Calculated properties

Cu2SnTe3 [Imm2] was studied in r2SCAN+rVV10, where its density ρ equals 6.16 g/cm³, its E_compound − E_competing phases equals 18 meV per atom, its E_coh equals 3.36 eV/atom and its density of states at the Fermi level equals 0.07 per eV per atom. When Cu2SnTe3 (phase not stated) is measured, the density is 6.31 g/cm³ (X-ray). Ti₂WO₇ [No. 11] was studied in r2SCAN+rVV10, where its density ρ equals 5.34 g/cm³, its E_compound − E_competing phases equals 55 meV per atom, its E_coh equals 6.72 eV/atom and its density of states at the Fermi level equals 0.04 per eV per atom. Within r2SCAN+rVV10, Mg₂SbI [No. 122] is found to have a density ρ of 3.47 g/cm³, an E_compound − E_competing phases of 148 meV per atom and an E_coh of 2.59 eV/atom. CaMnSiO₅ [No. 15] was studied in r2SCAN meta-GGA, where its density ρ equals 3.90 g/cm³, its E_compound − E_competing phases equals 2 meV per atom and its E_coh equals 5.81 eV/atom.